Calculated properties

r2SCAN meta-GGA predicts that Ag9Au6KRb2 in Cmmm, orthorhombic has a theoretical density of 9.86 g/cc, an energy relative to the most stable decomposition products of 51 meV atom⁻¹, an energy of cohesion of 2.82 eV per atom and a DOS at E_F of 0.21 per eV per atom. r2SCAN+rVV10 predicts that CaPbSe3Sn in P3m1, trigonal has a theoretical density of 6.07 g/cc, an energy relative to the most stable decomposition products of 46 meV atom⁻¹ and an energy of cohesion of 3.93 eV per atom. r2SCAN+rVV10 gives CuS3TmZn in P-1, triclinic a theoretical density of 5.47 g/cc and an energy relative to the most stable decomposition products of 119 meV atom⁻¹. r2SCAN meta-GGA gives FeNiB2 in Pmc21 a theoretical density of 7.08 g/cc, an energy relative to the most stable decomposition products of 20 meV atom⁻¹ and a DOS at E_F of 0.32 per eV per atom. r2SCAN+rVV10 gives Cs2STe2 in Cc, monoclinic a theoretical density of 4.56 g/cc, an energy relative to the most stable decomposition products of 21 meV atom⁻¹ and an energy of cohesion of 2.89 eV per atom. r2SCAN meta-GGA predicts that Mg2BeB3CN in P3m1 has a theoretical density of 2.92 g/cc, an energy relative to the most stable decomposition products of 142 meV atom⁻¹, an energy of cohesion of 5.15 eV per atom and a DOS at E_F of 0.10 per eV per atom. r2SCAN+rVV10 predicts that As6KRbSi6 in Pmc21, orthorhombic has a theoretical density of 3.46 g/cc, an energy relative to the most stable decomposition products of 0 meV atom⁻¹ and an energy of cohesion of 3.83 eV per atom. r2SCAN+rVV10 predicts that MoOs3Sc2 in P-3m1, trigonal has a theoretical density of 13.36 g/cc, an energy of cohesion of 7.03 eV per atom and a DOS at E_F of 0.196 per eV per atom. r2SCAN meta-GGA gives GdIn3O6 in Ia-3, cubic a theoretical density of 7.19 g/cc, an energy relative to the most stable decomposition products of 58 meV atom⁻¹ and an energy of cohesion of 5.09 eV per atom. r2SCAN meta-GGA predicts that Cu4Nb5ScZr2 in P4/mmm, tetragonal has a theoretical density of 7.70 g/cc, an energy relative to the most stable decomposition products of 30 meV atom⁻¹, an energy of cohesion of 5.34 eV per atom and a DOS at E_F of 0.87 per eV per atom. r2SCAN+rVV10 predicts that DyHS in P63/mmc, hexagonal has a theoretical density of 7.29 g/cc and an energy relative to the most stable decomposition products of 6 meV atom⁻¹. r2SCAN meta-GGA gives CoFeSi4 in R-3m, rhombohedral a theoretical density of 4.96 g/cc, an energy relative to the most stable decomposition products of 103 meV atom⁻¹, an energy of cohesion of 4.92 eV per atom and a DOS at E_F of 0.52 per eV per atom.